## Fe₂Sn₃Si (space group I4mm)
AM05 results
remark: doubtful: it includes the strain energy of another functional's geometry
enthalpy of mixing ΔH_mix from the P4/mmm end members FeSi₂ and FeSn₂: 113.6 meV per atom